First-principles data

1. Ru4Nb5Ta [#12]: DFT-r2SCAN electric field gradient (EFG) V_zz at tantalum nuclei 6.05 ×10²¹ V/m², asymmetry parameter of the electric field gradient at Ta 0.35, Ta NQCC (absolute value) 464 MHz, highest Ta NQR frequency 98.2 MHz